Computed values

Within r2SCAN+rVV10, TlHoS₂ (space group R3̄m, #166) is found to have a minimum holmium–sulfur bond distance d_min of 2.73 angstrom and a minimum thallium–sulfur bond distance d_min of 3.21 angstrom. C₁₂H₁₀N₂PtS₂ (space group C2/c, #15) was studied in r2SCAN+rVV10, where its minimum hydrogen–carbon bond distance d_min equals 1.08 angstrom, its minimum nitrogen–carbon bond distance d_min equals 1.34 angstrom, its minimum carbon–sulfur bond distance d_min equals 1.74 angstrom and its minimum nitrogen–platinum bond distance d_min equals 2.04 angstrom. K₃TlBi₂S₆ (space group C2/m, #12) was studied in r2SCAN+rVV10, where its minimum thallium–sulfur bond distance d_min equals 2.76 angstrom, its minimum bismuth–sulfur bond distance d_min equals 2.84 angstrom and its minimum potassium–sulfur bond distance d_min equals 3.14 angstrom. SrCaMg₂Ni (space group P4/mmm, #123) was studied in r²SCAN, where its minimum magnesium–nickel bond distance d_min equals 2.58 angstrom, its minimum calcium–nickel bond distance d_min equals 2.60 angstrom and its minimum strontium–calcium bond distance d_min equals 3.65 angstrom. Within r2SCAN+rVV10, KLiPa₂S₆ (space group R3, #146) is found to have a minimum protactinium–sulfur bond distance d_min of 2.62 angstrom, a minimum lithium–sulfur bond distance d_min of 2.77 angstrom and a minimum potassium–sulfur bond distance d_min of 3.04 angstrom. PtZnBi (space group F4̄3m, #216) was studied in r²SCAN, where its minimum platinum–bismuth bond distance d_min equals 2.75 angstrom and its minimum platinum–zinc bond distance d_min equals 2.75 angstrom. SmSI-type hafnium chloronitride was studied in r2SCAN+rVV10, where its minimum hafnium–nitrogen bond distance d_min equals 2.11 angstrom and its minimum hafnium–chlorine bond distance d_min equals 2.74 angstrom. Within r²SCAN, YPd5P2 (space group Immm) is found to have a minimum palladium–phosphorus bond distance d_min of 2.27 angstrom and a minimum yttrium–phosphorus bond distance d_min of 3.04 angstrom. Sr₂TiF₇ (space group P2₁/c, #14) was studied in r2SCAN+U, where its minimum titanium–fluorine bond distance d_min equals 1.99 angstrom and its minimum strontium–fluorine bond distance d_min equals 2.44 angstrom. Within r²SCAN, Cu2MgGaS4 (space group I-42m) is found to have a minimum copper–sulfur bond distance d_min of 2.29 angstrom, a minimum gallium–sulfur bond distance d_min of 2.29 angstrom and a minimum magnesium–sulfur bond distance d_min of 2.43 angstrom. Li₅AgS₃ (space group C2/c, #15) was studied in r²SCAN, where its minimum lithium–sulfur bond distance d_min equals 2.44 angstrom and its minimum silver–sulfur bond distance d_min equals 2.55 angstrom. Within r²SCAN, Bi₁₂SbO₂₀ (space group I23, #197) is found to have a minimum antimony–oxygen bond distance d_min of 1.90 angstrom and a minimum bismuth–oxygen bond distance d_min of 2.10 angstrom. Within r²SCAN, SrRh (space group Cmcm) is found to have a Rh–Rh nearest-neighbor distance of 2.40 angstrom and a minimum strontium–rhodium bond distance d_min of 3.04 angstrom. BaNiPtGe₂ (space group I4̄m2, #119) was studied in r²SCAN, where its minimum nickel–germanium bond distance d_min equals 2.43 angstrom, its minimum platinum–germanium bond distance d_min equals 2.43 angstrom and its minimum barium–germanium bond distance d_min equals 3.51 angstrom. ZnV₂Te₂O₁₀ (space group P1̄, #2) was studied in r²SCAN, where its minimum vanadium–oxygen bond distance d_min equals 1.64 angstrom, its minimum tellurium–oxygen bond distance d_min equals 1.90 angstrom and its minimum zinc–oxygen bond distance d_min equals 2.02 angstrom. PtRh2S4 (space group Fd-3m) was studied in r²SCAN, where its minimum platinum–sulfur bond distance d_min equals 2.31 angstrom and its minimum rhodium–sulfur bond distance d_min equals 2.37 angstrom. Within r²SCAN, La₈CoNiIr₂ (space group Cmmm, #65) is found to have a minimum lanthanum–cobalt bond distance d_min of 2.69 angstrom, a minimum lanthanum–nickel bond distance d_min of 2.78 angstrom and a minimum lanthanum–iridium bond distance d_min of 2.81 angstrom. Within r²SCAN, Y₄CoPd (space group C2/c, #15) is found to have a minimum yttrium–cobalt bond distance d_min of 2.81 angstrom and a minimum yttrium–palladium bond distance d_min of 2.91 angstrom. Cu8SnS8 (space group P-4m2) was studied in r²SCAN, where its minimum copper–sulfur bond distance d_min equals 2.26 angstrom and its minimum tin–sulfur bond distance d_min equals 2.43 angstrom. Within r2SCAN+rVV10, NaCuNpTe₃ (space group Cmcm, #63) is found to have a minimum copper–tellurium bond distance d_min of 2.60 angstrom, a minimum neptunium–tellurium bond distance d_min of 3.04 angstrom and a minimum sodium–tellurium bond distance d_min of 3.28 angstrom. C₁₈H₁₀Cl₆N₄ (space group C2/c, #15) was studied in r2SCAN+rVV10, where its minimum carbon–hydrogen bond distance d_min equals 1.08 angstrom, its minimum carbon–nitrogen bond distance d_min equals 1.32 angstrom, its C–C nearest-neighbor distance equals 1.38 angstrom and its minimum carbon–chlorine bond distance d_min equals 1.77 angstrom. Sc5Cu4Zn (space group P4/mmm) was studied in r²SCAN, where its minimum scandium–copper bond distance d_min equals 2.79 angstrom and its minimum scandium–zinc bond distance d_min equals 2.87 angstrom. Within r²SCAN, SrPdNpS3 (space group P21/m) is found to have a minimum palladium–sulfur bond distance d_min of 2.39 angstrom, a minimum neptunium–sulfur bond distance d_min of 2.67 angstrom and a minimum strontium–sulfur bond distance d_min of 3.03 angstrom. La2ZnAs4 (space group I-4m2) was studied in r²SCAN, where its minimum zinc–arsenic bond distance d_min equals 2.50 angstrom, its As–As nearest-neighbor distance equals 2.84 angstrom and its minimum lanthanum–arsenic bond distance d_min equals 3.08 angstrom. Within r²SCAN, Ni6Cu5Sn (space group Cmmm) is found to have a minimum nickel–copper bond distance d_min of 2.44 angstrom and a minimum nickel–tin bond distance d_min of 2.56 angstrom. LiYCoF₆ (space group P4₂nm, #102) was studied in r2SCAN+U, where its minimum cobalt–fluorine bond distance d_min equals 2.03 angstrom, its minimum lithium–fluorine bond distance d_min equals 2.04 angstrom and its minimum yttrium–fluorine bond distance d_min equals 2.17 angstrom. Within r²SCAN, V4Mo3Rh (space group Pmmm) is found to have a minimum vanadium–molybdenum bond distance d_min of 2.59 angstrom and a minimum vanadium–rhodium bond distance d_min of 2.64 angstrom. Within r²SCAN, LuCoIr2B2 (space group Cmmm) is found to have a minimum cobalt–boron bond distance d_min of 2.02 angstrom, a minimum iridium–boron bond distance d_min of 2.22 angstrom and a minimum lutetium–iridium bond distance d_min of 3.02 angstrom. Rb₂CoO₄ (space group Pnma, #62) was studied in r2SCAN+U, where its minimum cobalt–oxygen bond distance d_min equals 1.64 angstrom and its minimum rubidium–oxygen bond distance d_min equals 2.83 angstrom. Within r²SCAN, Hf₂V₂Ru (space group I4/mmm, #139) is found to have a V–V nearest-neighbor distance of 2.70 angstrom and a minimum hafnium–ruthenium bond distance d_min of 2.79 angstrom. Within r²SCAN, Sc₂Al₃Ge (space group R3̄m, #166) is found to have a minimum aluminum–germanium bond distance d_min of 2.65 angstrom and a minimum scandium–aluminum bond distance d_min of 3.09 angstrom. Within r²SCAN, LiMnIrO₆ (space group C2, #5) is found to have a minimum manganese–oxygen bond distance d_min of 1.86 angstrom, a minimum iridium–oxygen bond distance d_min of 1.88 angstrom and a minimum lithium–oxygen bond distance d_min of 2.15 angstrom.